B3LYP-D4/C-PCM predicts that the wet-etch intermediate for aqueous cleavage of the In-P bond in In(OH)$_{2}$(H$_{2}$O)-PH$_{2}$, a cluster model of InP, by water (6 further explicit waters, in pure water, hydrolysis; at this point: with the bond whole and no new group other than water on the metal) has a length of the In–P bond to the leaving group of 2.762 Å. B3LYP-D4/C-PCM predicts that the second TS in the In-P bond-breaking reaction of the InP model cluster In(OH)$_{2}$(H$_{2}$O)-PH$_{2}$ with OH⁻(aq) (2 further explicit waters, etchant at 1 mol/L, hydrolysis; at this point: H transfer) has a length of the In–P bond to the leaving group of 4.181 Å and an absolute value of the imaginary frequency of 1212 cm^-1.